Calculated properties

HfIr3 [Pm-3m, cubic] (sheared by +0.75% between the [001] and [110] axes) was studied in GGA-PBEsol (remark: without LO-TO splitting), where its ω_max(Γ) equals 179 cm^-1.
Within PET-OMat-S (machine-learned potential), Zr2TiCu2In3 [Amm2, orthorhombic] is found to have an atomic volume of 19.2 Å3/atom.
Within r²SCAN, ZnSiN2 [R3m] (remark: doubtful) is found to have a static dielectric constant of 9.9.
Within r²SCAN, IrAl2 [P-62m, hexagonal] is found to have a phonon-induced electrical resistivity parallel to the basal plane at room temperature of 8.557 μΩ·cm, a c-axis ρe-ph at room temperature of 16.82 μΩ·cm, a λ of 0.198 and a mean free path le of conduction electrons at room temperature of 20.53 nm.